Simulation summary

At the r2SCAN level, trigonal Cs3SrMg2H9 (#164) shows a formation energy from the elements of -0.36 eV atom⁻¹.
At the r2SCAN level, Ir2VGa (I4/mmm) shows a formation energy from the elements of -0.55 eV atom⁻¹.
According to r2SCAN, trigonal TiNb3V8 (#156) has a formation energy from the elements of -0.03 eV atom⁻¹.
At the r2SCAN+rVV10 level, NaTlBr3 (C2/c) shows a formation energy from the elements of -1.10 eV atom⁻¹.
At the r2SCAN+rVV10 level, monoclinic Rb2LaBiTe4 (#10) shows a formation energy from the elements of -1.23 eV atom⁻¹.
At the r2SCAN level, monoclinic Rb2K3NaF6 (#12) shows a formation energy from the elements of -2.87 eV atom⁻¹.
According to r2SCAN, PdAuAl (P-1) has a formation energy from the elements of -0.55 eV atom⁻¹.
At the r2SCAN level, tetragonal Cu2BeGeSe4 (#121) shows a formation energy from the elements of -0.43 eV atom⁻¹.
At the r2SCAN level, CaCuIn3 (Pnma) shows a formation energy from the elements of -0.34 eV atom⁻¹.
At the r2SCAN level, CaTa2O6 (Fm-3m) shows a formation energy from the elements of -3.17 eV atom⁻¹.
According to r2SCAN, trigonal Sc3AgGa2 (#164) has a formation energy from the elements of -0.54 eV atom⁻¹.
According to r2SCAN, hexagonal ScMnP (#189) has a formation energy from the elements of -1.10 eV atom⁻¹.
According to r2SCAN, rhombohedral Li3Ce3US8 (#166) has a formation energy from the elements of -1.99 eV atom⁻¹.
According to r2SCAN, tetragonal Zr2PtBe2 (#127) has a formation energy from the elements of -0.65 eV atom⁻¹.
At the r2SCAN level, hexagonal Y3Rh2PtZn3 (#189) shows a formation energy from the elements of -0.82 eV atom⁻¹.
According to r2SCAN+rVV10, 3R-tantalum carbosulfide has a formation energy from the elements of -1.08 eV atom⁻¹.